the elementary step SiFI3* + * → SiFI2* + I* on TaSi2(10-12) with Si termination was studied in harmonic transition-state theory on RPBE//rev-vdW-DF2 (remark: the surface itself rearranges), where its log10 of the backward rate constant in s⁻¹ (300 °C, per site at unit coverages) equals 0.8.
HfCl$_{4}$ on amorphous SiO$_{2}$ bearing 2.1 nm⁻² –OSi(CH3)3 and 2.1 nm⁻² OH (molecular adsorption, coverage 0.69 nm⁻²) was studied in r2SCAN+rVV10 (remark: distant slab atoms move, so it may depend on the cell's size; one small patch, and a learned potential made the glass; the surface is metastable, as it has a lower form), where its shortest bond from adsorbate Hf to surface O equals 2.28 Å and its largest change in Hf-Cl bond length on adsorption equals 0.112 Å.
Within r2SCAN meta-GGA, C trapped at a vacancy in Cu (Fm-3m) (C next to 5 Cu) is found to have a shortest C-Cu distance of 1.90 Å and a distance of C from the nearest ideal Cu site (a vacated one) of 1.51 Å.
An O atom (bonded to 2 In and 1 Zn; to 2 In and 2 Zn without the defect; 3.19 Å from the defect) at an O vacancy (charge +2; the missing O was bonded to 3 In and 1 Zn; nearest metals In at 2.3 Å, In at 2.3 Å, Zn at 2.6 Å, In at 2.6 Å and In at 3.7 Å) in amorphous In-Ga-Zn oxide (In:Ga:Zn = 5:1:3) was studied in HSE06 on r2SCAN geometries (remark: such values missed their lab check; a learned potential made the glass; the sign means little, as η is near 1), where its quadrupole coupling C_Q of ¹⁷O equals -4.07 MHz.
Within BEEF-vdW on rescaled rev-vdW-DF2 geometries, outward diffusion of H at the Si-terminated C54-TiSi2(111) surface (axes a < b < c, 1.5 H atoms/nm², from its most stable site 2.15 to 4.3 Å deep to that up to 2.15 Å deep) (remark: not checked against measurements; the clean surface is partly reconstructed) is found to have an overall barrier (without zero-point energy) of 0.40 eV.
the reaction Si2* → 2 Si* on Ni/Si-terminated NiSi(111) was studied in RPBE//rev-vdW-DF2 (remark: an adsorbate's atoms are at most weakly bonded to each other; the barrier may be far too high, as the path may not begin at the reactant's lowest pose), where its activation barrier from the adsorbed reactant equals 0.69 eV.
protonation of adsorbed acac by HCOOH* to form Hacac* and HCOO* on Ni(111) (Hacac: acetylacetone (enol), acac: acetylacetonate) was studied in optB88-vdW//rev-vdW-DF2 (remark: not checked against measurements), where its reaction energy (each species adsorbed separately) equals -0.29 eV.
orthorhombic Rb$_{2}$Au$_{3}$Tl (Pmma) (r2SCAN-optimized geometry with lattice parameters a < b < c) was studied in HSE06 hybrid DFT, where its ballistic conductance per area (across the (111) plane) equals 0.0872 ×10¹⁵ S/m².
An In atom (bonded to 5 O; 3.74 Å from the defect) at an O vacancy holding one H (charge +1; as H on metal; the missing O was bonded to 1 Ga and 3 Zn; nearest metals Ga at 1.8 Å, Zn at 1.9 Å, Zn at 2.9 Å, Zn at 3.1 Å and Ga at 3.3 Å) in a-InGaZnO$_{4}$ model prepared by cooling at 3 K/ps was studied in r2SCAN meta-GGA (remark: such values missed their lab check, which had only other elements; a learned potential made the glass; includes a lasting rearrangement of the glass), where its quadrupole coupling C_Q of ¹¹⁵In equals 232 MHz and its field-gradient asymmetry η equals 0.77.
Within r2SCAN meta-GGA, amorphous Ti$_{42}$C$_{17}$N$_{41}$ with one Ti atom replaced by W (average over sites) (remark: a learned potential made the glass) is found to have a Bader charge of W of 1.88 e, a Bader volume of W of 11.9 Å³, a magnetic moment of W of 0.0 μB and a distance from W to its nearest atom of 1.98 Å.
Within transition-state theory on rev-vdW-DF2//r2SCAN+rVV10, MoCl5 adsorbed on a full inhibitor layer of acetylacetone (enol) (bound by Hacac + NH2* → C5H7O2* + NH3; 3.4 per nm²) on a-Si$_{3}$N$_{4}$ with 4.3 NH$_{2}$/nm² and 4.3 NH/nm² (1.16 nm² periodic slab, gas held at 10 Pa) (remark: not checked against measurements; one patch of a glass that a learned potential made; the slab has a lower form; with estimated vibrations) is found to have a log10 of the equilibrium fractional coverage by the intact molecule, ignoring reactions (400 °C) of -5.3.
*PF$_{3}$ → *PF$_{2}$ + *F on the Al/Ir-terminated IrAl(110) facet was studied in rev-vdW-DF2 (remark: not checked against measurements), where its reaction energy (each species adsorbed separately) equals -0.13 eV.
Sn-site As in rutile SnO$_{2}$ (P4$_{2}$/mnm) was studied in r2SCAN with HSE06 band edges + a hydrogenic model with r2SCAN's band mass (remark: the host's gap may be too narrow; this method missed its lab check), where its transition level above valence band (+1/0) equals 2.83 eV and its transition level below conduction band (+1/0) equals 0.02 eV.
Within rev-vdW-DF2, substitutional Ni at a lattice site 0.7 Å below the stepped Mo(321) surface is found to have a height of Ni above the clean surface's top atoms of -0.95 Å, a displacement of Ni from the lattice site of 0.20 Å, a distance from Ni to the nearest Mo of 2.46 Å, a Bader charge of Ni of -0.48 e and a largest displacement of a host atom of 0.07 Å.
adsorbed CH$_{3}$CH$_{2}$C(O)CHCHC on Rh(211) was studied in rev-vdW-DF2, where its shortest bond from adsorbate C to surface Rh equals 1.94 Å, its shortest bond from adsorbate O to surface Rh equals 2.13 Å, its longest C-C bond length within the adsorbate equals 1.52 Å and its C-O bond length within the adsorbate equals 1.36 Å.
Within HSE06 on r2SCAN geometries, an In atom (with a share of the trapped electrons; neighbours O at 2.16, 2.18, 2.25 and 2.38 Å; nearest metal Zn at 2.70 Å; 5.1 Å from the defect) at interstitial H (charge -1; as a hydroxyl; nearest metals In at 2.4 Å, In at 2.5 Å, Ga at 2.9 Å, Ga at 2.9 Å and In at 3.1 Å) in amorphous In-Ga-Zn oxide (In:Ga:Zn = 4:2:3) (remark: such values missed their lab check, which had only other elements; a learned potential made the glass; it may ionize in a larger cell; metals trap two of the electrons, and in HSE06 such forms are almost never as stable as charge +1; includes a lasting rearrangement of the glass) is found to have a quadrupole coupling C_Q of ¹¹⁵In of -216 MHz and a field-gradient asymmetry η of 0.20.
the antipolar Pbca phase of HfO$_{2}$ with In substituted on 18.8% of the cation sites and 4.69% of the O sites vacant for charge compensation (σ = 0, single SQS configuration, Hf$_{26}$In$_{6}$O$_{61}$) was studied in HSE06 on r2SCAN+rVV10 geometries (remark: not checked against measurements), where its calculated band gap (counting any defect levels) equals 4.5 eV.
rock-salt HfN (Fm-3m) was studied in r2SCAN meta-GGA (remark: not checked against measurements), where its share of the Fermi surface area (open sheets) equals 93 % and its share of the Fermi surface area (closed electron pockets) equals 7 %.
Within optB88-vdW//rev-vdW-DF2, CH$_{3}$CH(CH$_{3}$)CH(CH$_{3}$)CH$_{3}$(a) → CH$_{3}$CH(CH$_{3}$)C(CH$_{3}$)CH$_{3}$(a) + H(a) on the Ru(10-11) facet (remark: the same calculation in rev-vdW-DF2 missed its lab check) is found to have an activation barrier from the adsorbed reactant of 0.88 eV and an energy of the transition state relative to the gas-phase reactant of 0.00 eV.
Within HSE06 on r2SCAN+rVV10 geometries, Y,Gd-codoped polar orthorhombic (Pca2_1) ZrO$_{2}$ with Y on 6.25% and Gd on 6.25% of the cation sites and compensating vacancies on 3.12% of the O sites (stress-free, single Zr$_{28}$Y$_{2}$Gd$_{2}$O$_{62}$ special quasirandom structure, collective polarization reversal through the nonpolar tetragonal intermediate) (remark: not checked against measurements; a more distorted form of the stress-free polar phase is lower; the reversed state isn't stable) is found to have a barrier to reach the tetragonal phase of 6.5 meV per formula unit.
P on Si's site next to a vacancy of Si in 4H-SiC (P63mc) (4H polytype, charge 0, spin 3/2, on the hexagonal site of Si and the quasi-cubic site of Si, about Cs symmetry, nucleus: P with 4 C at 1.75 to 1.84 Å, part of the defect, 4.91 Å from the atom with the most spin) was studied in DD-PBE0 on HSE06 geometries, where its net spin on the atom (in its Voronoi cell) equals 0.011 electrons.
Within r2SCAN molecular dynamics, one impact of a neutral 25 eV H atom on bare monoclinic HfO2(-111) (incident along the normal, on a line that passes 0.80 Å from O 1.2 Å below the top and 1.59 Å from Hf 1.2 Å below the top, slab at 0 K, depths below the host's highest atom, negative above it) (remark: the slab is thin for this impact; one trajectory, not a mean) is found to have a depth of the projectile (at 0.1 fs) of -2.16 Å, a depth of the projectile (at 1 fs) of -1.53 Å, a depth of the projectile (at 1.9 fs) of -0.90 Å, a depth of the projectile (at 2.9 fs) of -0.27 Å, a depth of the projectile (at 3.8 fs) of 0.36 Å and a depth of the projectile (at 4.7 fs) of 0.99 Å.
Within r2SCAN meta-GGA, an N vacancy with added F near the interface of Al2O3 on GaN(0001) (1.5 Å into the GaN from interface 1, the Ga face, (0001), of GaN against Al2O3) (remark: one site in one model; shallow levels aren't counted) is found to have a stable charge with the Fermi level at the VBM of GaN of 2 e and a stable charge with the Fermi level at the CBM of GaN of 0.00 e.
Within HSE06 (relaxed in HSE06), N on O's site in amorphous In-Ga-Zn oxide (In:Ga:Zn = 3:2:1) (at an O site originally bonded to Ga at 1.86 Å, Ga at 1.95 Å, In at 2.15 Å) (remark: a learned potential made the glass; not checked against measurements, and a related check on crystals missed; one site in one model) is found to have a transition level below conduction band (+1/0) of 0.74 eV, a transition level below conduction band (0/-1) of 0.56 eV, a transition level above valence band (+1/-1) of 1.95 eV, a transition level above valence band (+1/0) of 1.86 eV and a transition level above valence band (0/-1) of 2.04 eV.
B2 LuZn (Pm-3m) (r2SCAN lattice parameters and atomic positions) was studied in r2SCAN + Boltzmann transport with a constant mean free path (remark: this method missed its lab check; the mean Hall coefficient's sign depends on the scattering that is assumed), where its ordinary weak-field Hall coefficient at 295 K (negative if electron-like) equals 1.17 ×10⁻¹⁰ m³/C.
the gas-phase reaction AlCpMe2 → AlMe2 + Cp was studied in r2SCAN-D4//PBE0-D3(BJ) (remark: not checked against measurements), where its bond dissociation enthalpy at 298 K equals 318.1 kJ/mol.
gaseous CI3 (name: triiodomethyl radical) was studied in ωB97M-V without VV10//ωB97X-D3(BJ), where its dipole moment equals 0.11 D.
Within DFT (PBEsol), wurtzite-type Ga$_{0.75}$Sc$_{0.25}$N with charge-balanced vacancy concentrations of 4.17% on the cation sublattice and 4.17% on the N sublattice (σ = 0, single SQS configuration, Ga$_{34}$Sc$_{12}$N$_{46}$) (remark: not checked against measurements) is found to have a static permittivity perpendicular to c (at fixed strain) of 12.19 and a static permittivity along c (at fixed strain) of 14.14.
Within transition-state theory on HSE06-D3(BJ)//r2SCAN+rVV10, the reaction O-H* + MoOCl4 → O-MoOCl3* + HCl on amorphous Ta$_{2}$O$_{5}$ with 4.7 OH/nm² (1.27 nm² periodic slab, gas held at 10 Pa) (remark: r2SCAN+rVV10 missed its lab check on sticking probabilities; a lower path may exist; a proton moves first, over the path's highest saddle; one patch of a glass that a learned potential made; other bonds change too; the slab has a lower form) is found to have a log10 of the reverse rate constant in s⁻¹ (250 °C) of 5.9 and a log10 of the reaction probability per collision (250 °C) of 0.0.
rock salt Al0.83Sc0.17N with Ga on 8.33% of the cation sites (stress-free, one quasi-random Al36Sc8Ga4N48 cell) was studied in r2SCAN meta-GGA, where its lattice constant a equals 4.147 Å.
Within PBEsol + defect scattering theory, a substitutional Hf dopant in cubic W (Im-3m) (remark: spin-orbit coupling would change it) is found to have a residual resistivity in the dilute limit of 1.59 μΩ cm per at.%.
Within LAK on r2SCAN geometries, an O atom (bonded to 1 In and 3 Zn; 3.11 Å from the defect) at an O vacancy holding one H (charge -1; as H on metal; the missing O was bonded to 4 Zn; nearest metals Zn at 1.9 Å, Zn at 2.1 Å, Zn at 2.1 Å, Zn at 2.8 Å and Zn at 3.0 Å) in a-In–Ga–Zn–O with cation ratio In:Ga:Zn = 1:1:4 (remark: such values missed their lab check; a learned potential made the glass; it may ionize in a larger cell; metals trap two of the electrons, and in HSE06 such forms are almost never as stable as charge +1; the sign means little, as η is near 1) is found to have a quadrupole coupling C_Q of ¹⁷O of 1.82 MHz.